First-principles data

Q: What does DFT-LDA give for ordered Si0.5Ge0.5 (Cm, No. 8)?
A: The calculated electronic band gap is 0.36 eV.
When Si0.5Ge0.5 (alloy, amorphous) is measured, the optical gap is 1.43 eV (film, hydrogenated a-Si,Ge:H, about 50 at.% Ge, magnetron sputtered, Tauc plot).

Task: estimate the WC result for PbSiO3 (Pm-3m, No. 221).
Answer: calculated electronic band gap 1.58 eV

Task: estimate the DFT (PBE) result for 4H-SiC (P63mc, No. 186).
Answer: calculated electronic band gap 2.28 eV
In the lab, SiC (P63mc) shows a band gap of 3.23 eV (4H, 300 K).

Task: estimate the HSE06 hybrid DFT result for ordered Ge0.5Si0.5C (P3m1, No. 156).
Answer: calculated electronic band gap 2.71 eV